DFT results

rutile SnO2 (P42/mnm), Ga on Sn's site next to Ta on Sn's site, charge +1, spin 1/2, about Cs symmetry, nucleus: Sn with 6 O at 2.00 to 2.19 Å, 2.19 Å from the atom with the most spin | PBEsol on HSE06 geometries (remark: the isotropic part lacks core polarization) | isotropic component of the tin-119 hyperfine tensor: 128 MHz | anisotropic ¹¹⁹Sn hyperfine coupling constant b (A∥ = a + 2b): 3.03 MHz